Si (Fd-3m) with Sn on 1.56% of the Si sites (7.7×10²⁰ cm⁻³), periodic array of neutral dopants, at the undoped r2SCAN lattice; r2SCAN; mean normal strain (ε_xx + ε_yy + ε_zz)/3 on freeing the cell: 0.311 %; linear lattice strain per unit dopant concentration: 4.01 Å³
C at the asymmetric 61.9° grain boundary (1 -5 5)/(-7 -1 1) (Σ17) in bcc Mo, lowest arrangement found, 5.64 solute atoms per nm²; r2SCAN + Landauer transport (remark: this method missed its lab check on pure metals' clean boundaries; a lower structure may exist); segregation-induced change in GB specific resistance: 0.35 fΩ m²; ASR (area-specific resistance): 1.30 fΩ m²; 1 − T̄ for electrons incident from the (1 -5 5) grain (T̄ = mean transmission probability): 59.9 %; 1 − T̄ for electrons incident from the (-7 -1 1) grain (T̄ = mean transmission probability): 62.1 %; areal Landauer conductance: 0.4687 ×10¹⁵ S/m²
gaseous SiH2(OMe), name: dihydrido(methoxo)silicon; ωB97X-D3(BJ); stockholder (Hirshfeld) charge on Si: 0.28 e; min. Hirshfeld charge, single terminal H on central Si: -0.08 e; highest Hirshfeld (stockholder) charge on a single-atom hydrogen ligand of the silicon center: -0.07 e; Hirshfeld charge of the OMe group: -0.14 e; net Hirshfeld spin population at the Si site: 0.76; minimum Hirshfeld spin population on a terminal H atom bonded to the central Si: 0.06
Bi2K in Fd-3m, crystal structure from r2SCAN; LAK (remark: without dispersion, so weakly bound layers or chains may lie too far apart); ballistic-limit conductance per cross-sectional area, current crossing the (001) plane: 0.525 ×10¹⁵ S/m²; ballistic-limit conductance per cross-sectional area, current crossing the (110) plane: 0.533 ×10¹⁵ S/m²; ballistic-limit conductance per cross-sectional area, current crossing the (111) plane: 0.476 ×10¹⁵ S/m²
Si(100)-(2×1), with one H on each dimer atom, aniline adsorbed, 1.18 nm² cell; r2SCAN+rVV10; change in surface dipole moment per simulation cell upon adsorption (positive when its positive end faces outward): 0.04 e Å; ZPE correction to E_ads: 0.02 eV; ΔS_ads^harm at 250 °C, 1 bar: -153 J/(mol K)
bare, unpassivated (110) RuAl, surface Ru atom (bonded to H, 6 Al and 4 Ru; level with the adsorbate-free surface's top heavy atom; one of 2 alike) beside reacted AsH3 (split into AsH (on Al and Ru) and 2 × H (on Ru)), surface concentration Γ = 1.00 nm⁻²; r2SCAN on r2SCAN+rVV10 geometries (remark: other products may be lower); ground-state Bader charge of Ru: -1.62 e; q_Bader(Ru) with the core hole (hole charge included): -1.48 e
CHCHCHO(ads) → CCHCHO(ads) + H(ads) on the Cu(111) surface; harmonic transition-state theory on RPBE//rev-vdW-DF2; log10(k_f/s⁻¹) at 200 °C: 3.3; log10(k_f/s⁻¹) at 300 °C: 5.0; log10(k_f/s⁻¹) at 400 °C: 6.2; log10 of the reverse rate constant in s⁻¹ at 300 °C, per site at unit coverages: 7.6
wurtzite gallium nitride in P63mc, interstitial Pd; DD-RSH-CAM (remark: a lower state may be missing; a charge may not be stable; this method missed its lab check on levels); 300 K emission peak width (FWHM) for capture of a CBM electron by the +1 charge state: 0.58 eV
NH3* → NH2* + H* on Ir(111) already carrying 13.6 × 10¹⁴ F adatoms/cm², in-plane cell area 1.03 nm²; harmonic transition-state theory on RPBE//rev-vdW-DF2 (remark: any barrier to entering the layer is left out); common logarithm of the reaction probability per surface collision from the gas phase at 300 °C, layer blocking not included: -4.1
alpha-silicon nitride, Ir at the Si position, Wyckoff position 6c, coordinated by 4 N at an average distance of 1.74 Å; DD-RSH-CAM; ZPL position for hole capture by a center of charge -1: 3.82 eV; Franck–Condon shift for hole capture at charge -1: 0.82 eV; mean phonon energy ħω for hole capture at q = -1: 89 meV; Huang–Rhys factor (lower bound) for hole capture in the -1 charge state: 9.2; classical barrier for nonradiative hole capture in charge state -1: 2.72 eV; luminescence peak if a centre of charge -1 captures a hole radiatively: 2.99 eV
amorphous In-Ga-Zn-O (In:Ga:Zn = 10:1:1), O atom (bonded to 4 In; 2.36 Å from the defect) at an O vacancy holding one H (charge -1; as H on metal; the missing O was bonded to 4 In; nearest metals In at 2.2 Å, In at 2.4 Å, In at 2.5 Å, In at 2.6 Å and In at 2.6 Å); r2SCAN (remark: not checked against measurements; a learned potential made the glass; it may ionize in a larger cell; metals trap two of the electrons, and in HSE06 such forms are almost never as stable as charge +1; without the cell's charged background, about 0.2 eV higher per unit of positive charge; with the core hole its sign may differ); initial-state O 1s binding energy relative to the average for oxygen in the defect-free film: 0.33 eV; initial-state oxygen 1s core-electron binding energy minus that of the same atom without the defect: 0.16 eV
unsupported 6-cation-layer Hf0.5Zr0.5O2 (110) slab cleaved from the tetragonal P42/nmc phase, Miller indices referred to a 3.6 × 3.6 × 5.2 Å cell, alternating Hf and Zr planes, 2 O each replaced by 2 F per surface per 26 Å² cell; HSE06 on r2SCAN+rVV10 geometries (remark: not checked against measurements); total energy of the corresponding bulk phase relative to the bulk m-phase (P21/c): 124.8 meV per cation
tetragonal (P42/nmc) Hf0.5Zr0.5O2:Al with Al at a cation-site fraction of 6.25% and compensating V_O at an O-site fraction of 1.56%, in-plane lattice fixed to the polar phase's (001) plane at +1% biaxial strain, most stable orientation of this phase, one Hf15Zr15Al2O63 special quasirandom structure; r2SCAN+rVV10 (remark: the tetragonal cell is distorted, and is tetragonal only on average); V/N_cation: 33.85 Å³; (σ_xx + σ_yy)/2 with z along the plane normal, tensile positive: 2.1 GPa
non-crystalline SiO2 carrying 4.1 Si-CH3 terminations per nm² of surface, surface C atom (bonded to 3 H, and to C of the adsorbate; 1.2 Å below the adsorbate-free surface's top heavy atom) beside reacted tBuCOOH (turned into C6H13O2 (with CH3 from the slab, on Si)), surface concentration Γ = 0.69 nm⁻²; HSE06 ΔSCF on r2SCAN+rVV10 geometries (remark: its lab check passed, but had no case like this; one small patch, and a learned potential made the glass; other products may be lower); C 1s binding energy (referenced to the vacuum level of the adsorbate-free surface, calibrated to one measured line): 289.40 eV
organosilicate glass (SiCOH) with CH3/Si = 1 (Si22C22O33H66 model), reaction Si-CH3 + NH3 → Si-NH2 + CH4 of one molecule with one Si-CH3 bond, a single 1.84 Å bond, picked for its low TS energy, between the attacked Si (bound to 3 O, 1 C) and the leaving C (bound to 3 H, 1 Si, angles to the bond 111°, 111°, 112°); r2SCAN on r2SCAN+rVV10 geometries (remark: barely checked against measurements; the glass is a bond-switching model; probably about 0.2 eV too low, to judge by coupled cluster on molecules); transition-state energy relative to the gas-phase molecule and pristine glass: 1.86 eV; activation barrier ΔE‡ referenced to the molecule's most stable precursor state at the bond: 1.97 eV
oxygen interstitial (O_i) in low-density amorphous InGaZnO4, density 5.24 g/cc, peroxo site (q = 0 geometry), O(1)–In 2.14/2.15 Å, O(2)–Zn 2.04 Å, O(2)–In 2.28 Å, E_F = E_CBM, vs. ½O2; HSE06 (remark: a learned potential made the glass; not checked against measurements, and a related check on crystals missed; a single hole may be bound too weakly; one site in one model); E^f (q = -1): 0.25 eV